Computed values

Compound, Space group, Method, net magnetic moment μ [μB/atom]
VB₂O₄, "Cc, no. 9", r2SCAN+U, 0.00